Co₃CuAl₂ in P4mm by HSE06 (remark: doubtful: it relaxed to a cell whose proportions differ from the given one's by over 8%) => bulk modulus B 120 GPa
CaPdZnGe in R3m by PET-MAD-S 1.6 (machine-learned potential) => bulk modulus B 66 GPa
Ca₄ZnO₅ in I4 by HISS => bulk modulus B 121 GPa
Mg2CoZn2Hg in C2/m by PBEsol => bulk modulus B 93 GPa
Ti₅WIn₂ in I4/mmm by PBEsol => bulk modulus B 129 GPa
SrScAs in P4/nmm by HSE06 => bulk modulus B 24 GPa
MgIr₃ in Imm2 by HSE06 => bulk modulus B 282 GPa
CaScNi2Al4 in Amm2 by PBEsol => bulk modulus B 89 GPa
Sc2Te3 in P21/m by PBEsol => bulk modulus B 35 GPa
In₄Te₃N in Pm3̄m by PET-OMAD-S (machine-learned potential) => bulk modulus B 52 GPa
PdIrGe2 in Pmc21 by SevenNet-l3i5 (machine-learned potential) => bulk modulus B 127 GPa
ordered Al₀.₅In₀.₅As₀.₂₅Sb₀.₇₅ in C2 by PET-OMat-S (machine-learned potential) => bulk modulus B 45 GPa
Cu₂CdGeS₄ in I4̄2m by PBEsol => bulk modulus B 80 GPa
ZrSn3O8 in Pmmm by r²SCAN => bulk modulus B 208 GPa
NbV₃Pd₈ in C2/m by PBEsol => bulk modulus B 222 GPa
MnGeO₃ in Pmma by rVV10 (remark: not the ground state) => bulk modulus B 72 GPa